First-principles data

r²SCAN+rVV10 run on Si(001)-(2×1):H surface (termination intact outside the sites involved), band of the Ge-Si stretch of SiH2 bonded to C and Ge (one mode per cell) at the reacting site after the step SiH3CH3(g) → SiH2CH3* + H* (at the two atoms of one dimer (bare Ge and bare Ge)), slab model with a cell area of 2.4 nm² (remark: not checked against measurements; this method's intensities are noisy on Si and Ge, and weak ones by twofold or more; the product may have lower forms) finished: infrared intensity (per cell, field normal to the surface) = 0.0 km/mol
PBEsol run on (0001) surface of β-Si3N4 bearing 6.0 NH2 and 6.0 NH per square nanometer, band of the antisymmetric N-H stretch of hydrogen-bonded NH2 bonded to Si (one mode per cell) at the reacting site after the step Mo(CO)6 → Mo(CO)5* + CO, slab model with a cell area of 1.5 nm² (remark: not checked against measurements; the product may have lower forms) finished: infrared intensity (per cell, field normal to the surface) = 20 km/mol
PBEsol run on (101) surface of α-cristobalite SiO2 with 4.9 Q³ silanols/nm², band of the O-H stretch of weakly hydrogen-bonded OH bonded to Si (the lower in wavenumber of 2 such; one mode per cell) at the reacting site before the step O-HfCl3* + NH3 → O-HfCl2(NH2)* + HCl (earlier: HfCl4 binds at O-H and loses Cl as HCl), slab model with a cell area of 1.6 nm² (remark: not checked against measurements) finished: infrared intensity (per cell, field normal to the surface) = 140 km/mol